α-cristobalite SiO2(101) at a hydroxyl coverage of 4.9 nm⁻² (one OH per silanol Si), reaction O-SiH2(NEt2)* + N2H4 → O-SiH2(NHNH2)* + HNEt2 (co-reactant's ligand exchange; following O-H* + SiH2(NEt2)2 → O-SiH2(NEt2)* + HNEt2; the grafted Si is bonded to one O of the surface), 1.63 nm² cell / transition-state theory on rev-vdW-DF2//r²SCAN+rVV10 (remark: r2SCAN+rVV10 missed its lab check on barriers; a higher saddle may lie on the way; the products lie above the transition state) / log10 of the rate of crossing the barrier in s⁻¹ (from the gas at 1 Torr, per free site, 100 °C): 0.6 / log10 of the rate of crossing the barrier in s⁻¹ (from the gas at 1 Torr, per free site, 200 °C): 0.4 / log10 of the rate of crossing the barrier in s⁻¹ (from the gas at 1 Torr, per free site, 300 °C): 0.3 / log10 of the rate of crossing the barrier in s⁻¹ (from the gas at 1 Torr, per free site, 400 °C): 0.3 / log10 of the rate constant of crossing the barrier in s⁻¹ (from the adsorbed state, 100 °C): 1.9 / log10 of the rate constant of crossing the barrier in s⁻¹ (from the adsorbed state, 200 °C): 3.9
Ge(100)(2×1) with two Br atoms per dimer (one on each Ge), etch step (*Ge)2(*GeBr)GeBr + MeOH(g) → (*Ge)2(*GeBr)Ge(OCH3) + HBr(g) (MeOH replacing Br), 1.28 nm² cell / transition-state theory on HSE06-D3(BJ)//r²SCAN+rVV10 with a CCSD(T) cluster correction (remark: r2SCAN+rVV10 missed its lab check on barriers; the saddle may be that of another motion) / log10 of the rate of crossing the barrier in s⁻¹ (from the gas at 1 Torr, per free site, 25 °C): -13.0 / log10 of the rate of crossing the barrier in s⁻¹ (from the gas at 1 Torr, per free site, 250 °C): -7.1 / log10 of the rate of crossing the barrier in s⁻¹ (from the gas at 1 Torr, per free site, 600 °C): -3.8 / log10 of the rate constant of crossing the barrier in s⁻¹ (from the adsorbed state, 25 °C): -6.6 / log10 of the rate constant of crossing the barrier in s⁻¹ (from the adsorbed state, 250 °C): 0.4
a-Si3N4 (NH2 areal density = 4.3 nm⁻², NH areal density = 4.3 nm⁻²), etch step (*N)Si(OH)3 + H2O(g) → *NH + Si(OH)4(g) (H2O breaking the last Si-N back bond, with a neighbouring group of the surface as the proton's relay; once the site has reacted with 2 H2O), at the Si that starts bonded to O at 1.62, O at 1.64, O at 1.64 and N at 1.75 Å, whose 1.75 Å bond breaks, 1.16 nm² cell / transition-state theory on HSE06-D3(BJ)//r²SCAN+rVV10 (remark: r2SCAN+rVV10 missed its lab check on barriers; its edge-sharing tetrahedra may be unusually reactive; one patch of a glass that a learned potential made; one site of one small amorphous model; the surface is metastable, as it has a lower form) / log10 of the rate of crossing the barrier in s⁻¹ (from the gas at 1 Torr, per free site, 25 °C): -10.9 / log10 of the rate of crossing the barrier in s⁻¹ (from the gas at 1 Torr, per free site, 250 °C): -4.8 / log10 of the rate of crossing the barrier in s⁻¹ (from the gas at 1 Torr, per free site, 600 °C): -1.5 / log10 of the rate constant of crossing the barrier in s⁻¹ (from the adsorbed state, 25 °C): -9.2 / log10 of the rate constant of crossing the barrier in s⁻¹ (from the adsorbed state, 250 °C): 0.5 / log10 of the rate constant of crossing the barrier in s⁻¹ (from the adsorbed state, 600 °C): 5.7